## CsNaPtAs2 (space group Cmcm)
r2SCAN+rVV10 results
calculated direct gap Eg^dir: 0.62 eV
calculated band gap with SOC: 0.47 eV

## Ba3Bi4O12 (space group #229)
r²SCAN results
interband part of Im ε(ω) at a photon energy of 3 eV: 2.0
interband part of Im ε(ω) at a photon energy of 5 eV: 3.7

## InMo3Te3 (space group #176)
r2SCAN+rVV10 results
In 5s orbital occupancy per atom: 1.9
occupied In 5s band center relative to the Fermi level: -4.26 eV
In 5p orbital occupancy per atom: 1.1
Mo 4d orbital occupancy per atom: 5.2
occupied Mo 4d band center relative to the Fermi level: -3.06 eV
Te 5s orbital occupancy per atom: 1.7

## AgCuZrTe3 (space group #12)
r2SCAN+rVV10 results
shortest Cu–Te bond length: 2.58 Å
shortest Ag–Te bond length: 2.75 Å
shortest Zr–Te bond length: 2.78 Å

## Mn2PdO6 (space group C2/m)
r2SCAN+U+rVV10 shifted to the HSE06 gap results
energy at which direct absorption first reaches 1 per micrometre: 3.45 eV
calculated absorption onset relative to the band gap: 0.34 eV
energy at which direct absorption first reaches 10 per micrometre: 3.64 eV
optical absorption coefficient for vertical transitions at a wavelength of 589 nm: 0.00 per μm
ideal PCE at 0.5 μm absorber thickness (direct transitions only): 2.0 %

## MgInMoF6 (space group #163)
r2SCAN+U results
ΔE_hull: 72 meV atom⁻¹
crystallographic density Dx: 3.81 g/cm^3

## ScZr2Ni2 (space group #127)
r²SCAN results
heat of formation: -0.34 eV/atom

## La6RuIr2 (space group #14), 193Ir Mössbauer effect
r²SCAN results
Ir isomer shift relative to Ir metal: 3.02 mm/s

## RhAuGa4 (space group #74)
r²SCAN results
average partial charge on rhodium by Bader partitioning: -1.08 e
average partial charge on gold by Bader partitioning: -1.08 e
average partial charge on gallium by Bader partitioning: 0.54 e

## Pr6Pd13Cd4 (space group #229)
r²SCAN results
reflectivity (450 nm): 52 %
reflectivity (550 nm): 52 %
reflectivity (633 nm): 54 %
reflectivity (650 nm): 56 %

## Mg14CoMnO16 (space group #47)
r2SCAN+U results
cobalt electric field gradient (Vzz): 10.6 ×10²¹ V/m²
asymmetry parameter of the electric field gradient at Co: 0.42
absolute value of the nuclear quadrupole coupling constant of cobalt: 108 MHz
max. NQR freq. (Co): 22.8 MHz
manganese electric field gradient (Vzz): -1.82 ×10²¹ V/m²
asymmetry parameter of the electric field gradient at Mn: 0.09

## LiYb2OsO6 (space group #14)
r²SCAN results
volume per atom: 11.1 A^3/atom

## Hf5ZrFe6 (space group #65)
r²SCAN results
mean Bader atomic volume of hafnium: 14.0 Å³
mean Bader atomic volume of zirconium: 13.7 Å³
mean Bader atomic volume of iron: 17.1 Å³

## DyIBr2 (space group #12)
r2SCAN+rVV10 results
remark: 4f levels left out
calculated direct gap Eg^dir: 3.78 eV
calculated band gap with SOC: 3.32 eV
calculated SOC-corrected minimum direct gap: 3.65 eV

## V6CP2 (space group #12)
r²SCAN results
remark: metallic, and in good metals electrons carry most of the heat
B/G ratio: 1.85
longitudinal elastic wave velocity (vl): 8.09 km s⁻¹
shear wave velocity: 4.53 km s⁻¹
average sound speed v_avg: 5.04 km s⁻¹
θD: 658 K
minimum phonon thermal conductivity: 1.8 W/mK

## C32H24Br4N8O10Zn (space group #2)
r2SCAN+rVV10 results
B/G ratio: 2.33
longitudinal elastic wave velocity (vl): 3.85 km s⁻¹
shear wave velocity: 2.01 km s⁻¹
average sound speed v_avg: 2.25 km s⁻¹
θD: 305 K
minimum phonon thermal conductivity: 0.91 W/mK

## Na2RaSn (space group #59)
r²SCAN results
tin electric field gradient (Vzz): 5.88 ×10²¹ V/m²
asymmetry parameter of the electric field gradient at Sn: 0.09

## Zr6CBr12 (space group #148)
r2SCAN+rVV10 results
ΔE_hull: 28 meV atom⁻¹
cohesive energy per atom: 4.77 eV/atom
crystallographic density Dx: 5.07 g/cm^3

## Ni3Si (space group #139)
r²SCAN results
volume per atom: 10.4 A^3/atom

## TaO2Cl (space group Cmcm)
r2SCAN+rVV10 results
pressure coefficient of the band gap dE_g/dP: -51.2 meV/GPa
calculated ∂Eg/∂(ln V): 1.82 eV
calculated change in the smallest direct energy gap per unit volumetric strain: 1.82 eV
bulk modulus: 35.6 GPa

## Sr2NiAgAs4 (space group Amm2)
r²SCAN results
G: 25.3 GPa
Young modulus: 67.7 GPa
Poisson ratio (ν): 0.34
crystallographic density Dx: 6.11 g/cm^3
bulk modulus: 69.5 GPa
universal anisotropy index (5G_V/GR + KV/KR − 6): 0.46

## Nb2VPt (space group #131)
r²SCAN results
absorption cross section per unit volume of a small sphere in water from 400 to 700 nm: 11 μm²/μm³
absorption cross section per unit volume of a small sphere in water from 700 to 1350 nm: 3.0 μm²/μm³

## RbZnSbTe3 (space group #63)
r2SCAN+rVV10 results
ε′(633 nm): 13
ε2 at 633 nm: 5.3

## RbAcPd6O8 (space group #200)
r²SCAN results
Rb 4p orbital occupancy per atom: 5.9
occupied Rb 4p band center relative to the Fermi level: -8.93 eV
Ac 6d orbital occupancy per atom: 1.2
occupied Ac 6d band center relative to the Fermi level: -4.34 eV
Ac 5f orbital occupancy per atom: 0.6
occupied Ac 5f band center relative to the Fermi level: -3.61 eV